Computed values

LAK run on AlGaP2(11-20) (space group P3m1), 7.8 Å thick film (remark: doubtful: it includes the strain energy of another functional's geometry) finished: surface energy = 0.90 J/m2
r²SCAN run on Cd3In(10-10) (space group R-3m), 3.9 Å thick film (remark: doubtful: it includes the strain energy of another functional's geometry) finished: surface energy = 0.53 J/m2
PBE run on W2MoSi6(001) (space group C222), 19.8 Å thick film (remark: doubtful: it includes the strain energy of another functional's geometry) finished: surface energy = 2.00 J/m2
vdW-DF run on TaVP2(100) (space group Imm2), 9.7 Å thick film (remark: doubtful: it includes the strain energy of another functional's geometry) finished: surface energy = 2.56 J/m2
MACE-MPA-0 (machine-learned potential) run on YSc3InN5(010) (space group Imm2), 4.6 Å thick film finished: surface energy = 0.97 J/m2
RPBE run on rock-salt TaC (space group Fm-3m), (001) surface, 13.4 Å film finished: surface energy = 1.30 J/m2 [experiment: TaC (phase not stated): mean surface energy 1.29 J/m² (1373 K)]
rigid-ion Morse (force field) run on MgZnO2 (space group Cm), (010) surface, 6.5 Å film finished: surface energy = 1.27 J/m2
MACE-MPA-0 (machine-learned potential) run on Au3AgIn(11-20) (space group P3m1), 4.6 Å thick film finished: surface energy = 0.59 J/m2
MACE-MPA-0 (machine-learned potential) run on iridium(001), 17.3 Å thick film finished: surface energy = 2.85 J/m2
vdW-DF-C09 run on CoCuAl2 (space group Pmc21), (010) surface, 15.3 Å film (remark: doubtful: it includes the strain energy of another functional's geometry) finished: surface energy = 2.16 J/m2
MS2 run on CdHgSSe(11-20) (space group R3m), 8.5 Å thick film (remark: doubtful: it includes the strain energy of another functional's geometry) finished: surface energy = 0.24 J/m2
MACE-MPA-0 (machine-learned potential) run on SiO2 (space group Pna21), (010) surface, 10.7 Å film finished: surface energy = 1.88 J/m2 [experiment: SiO2 (amorphous): mean surface energy 0.259 J/m² (296 K, heat of solution)]
PBEsol run on rutile GeO2 (space group P42/mnm), (110) surface, 9.4 Å film finished: surface energy = 1.12 J/m2
PBEsol run on Hf2Nb3(010) (space group Fmmm), 7.4 Å thick film (remark: doubtful: it includes the strain energy of another functional's geometry) finished: surface energy = 2.04 J/m2
PBE+D3 run on In2Ga2P3As(11-20) (space group R3m), 6.1 Å thick film (remark: doubtful: it includes the strain energy of another functional's geometry) finished: surface energy = 0.75 J/m2
PBE run on TiTaAl4(010) (space group Amm2), 7.9 Å thick film finished: surface energy = 1.77 J/m2
MACE-MPA-0 (machine-learned potential) run on PtNiGeSi(100) (space group Pmn21), 5.3 Å thick film finished: surface energy = 1.36 J/m2
PBE run on Hg2STe(11-20) (space group P3m1), 8.8 Å thick film (remark: doubtful: it includes the strain energy of another functional's geometry) finished: surface energy = 0.08 J/m2
r²SCAN run on ScNb2VB4(010) (space group Amm2), 8.3 Å thick film finished: surface energy = 3.30 J/m2
WC run on niobium phosphide(110) (space group I41md), 10.6 Å thick film (remark: doubtful: it includes the strain energy of another functional's geometry) finished: surface energy = 2.46 J/m2
r²SCAN+rVV10 run on orthorhombic nickel monosilicide(001) (space group Pnma), 5.6 Å thick film (remark: doubtful: it includes the strain energy of another functional's geometry) finished: surface energy = 2.27 J/m2
PBE run on Pt3Au(111) (space group Pm-3m), 9.3 Å thick film finished: surface energy = 1.20 J/m2
PBE run on tantala(010) (space group Pmmn), 6.6 Å thick film finished: surface energy = 0.64 J/m2
PBEsol run on WC-type niobium nitride(11-20), 7.3 Å thick film finished: surface energy = 3.21 J/m2
PBEsol run on Ga3AsSb2(100) (space group I-4m2), 8.5 Å thick film finished: surface energy = 0.58 J/m2
PW91 run on PtPd2(001) (space group I4/mmm), 17.8 Å thick film (remark: doubtful: it includes the strain energy of another functional's geometry) finished: surface energy = 1.54 J/m2
RPBE run on lithium iodide(001) (space group Fm-3m), 11.8 Å thick film (remark: doubtful: it includes the strain energy of another functional's geometry) finished: surface energy = 0.02 J/m2
PBE run on β-yttrium pyrosilicate(110) (space group C2/m), 10.8 Å thick film finished: surface energy = 0.92 J/m2
PW91 run on hcp cobalt(0001) (space group P63/mmc), 14.1 Å thick film (remark: doubtful: it includes the strain energy of another functional's geometry) finished: surface energy = 2.11 J/m2 [experiment: Co (β (HCP), P63/mmc): mean surface energy 2.1 J/m²]
PBE run on Li2Mg(100) (space group Cmcm), 9.8 Å thick film finished: surface energy = 0.59 J/m2
PBE+rVV10L run on orthorhombic PtSi (space group Pnma), (010) surface, 7.2 Å film (remark: doubtful: it includes the strain energy of another functional's geometry) finished: surface energy = 1.76 J/m2
rigid-ion Morse (force field) run on TiO2 (space group P6222), (10-11) surface, 3.9 Å film finished: surface energy = 1.07 J/m2 [experiment: TiO2 (rutile, P42/mnm): mean surface energy 2.2 J/m² (anhydrous surface)]